Simulation summary

With RPBE on rescaled r2SCAN geometries, we obtain for V_Hf× in cubic HfC [Fm-3m] (reconstructed, host C atoms displaced from their lattice sites, Hf chemical potential referenced to elemental Hf) (remark: not checked against measurements) a formation energy E_f of 8.22 eV. Calculations on V_Hf× in cubic HfN [Fm-3m] (Hf chemical potential set to that of the pure element) with PBEsol on rescaled r2SCAN geometries (remark: not checked against measurements) yield a formation energy E_f of 2.17 eV. With PBEsol on rescaled r2SCAN geometries, we obtain for V_Ni× in orthorhombic Ni2Si [Pnma] (energetically preferred site on the Ni sublattice, atom removed to a reservoir of elemental nickel) (remark: not checked against measurements) a formation energy E_f of 1.28 eV. With RPBE on rescaled r2SCAN geometries, we obtain for a neutral V vacancy in V [Im-3m] (remark: not checked against measurements; run without spin, though r2SCAN would give the crystal moments) a formation energy E_f of 2.38 eV. When V (bcc, Im-3m) is measured, the vacancy formation energy is 2.2 eV.